Simulation summary

In2AlMnBa (space group #123) was studied in PBEsol, where its bulk modulus equals 66 GPa.